ZrO2:Sc (Pca2₁, 6.25% cation-site substitution, 1.56% of O sites vacant for charge balance), 0% biaxially strained (111) film, disorder represented by a single Zr30Sc2O63 SQS, concerted polarization flip via Pbcm as the oxygens pass between cations from one side of their plane to the other / r2SCAN (remark: the same calculation in r2SCAN+rVV10 missed its lab check; real films switch at far lower fields) / intrinsic coercive field from the maximum slope of the switching path, forward: 15.8 MV/cm / homogeneous-switching coercive field from the path's steepest slope, backward: 15.2 MV/cm
polar o-phase ZrO2:Ce (12.5% of cations) with the Ce atoms clustered on neighbouring sites, mechanically free Zr28Ce4O64 cell, single-domain switching, spacer layers turning polar and polar layers nonpolar / LDA (remark: the same calculation in r2SCAN+rVV10 missed its lab check; real films switch at far lower fields) / intrinsic coercive field from the maximum slope of the switching path, forward: 5.7 MV/cm / homogeneous-switching coercive field from the path's steepest slope, backward: 6.6 MV/cm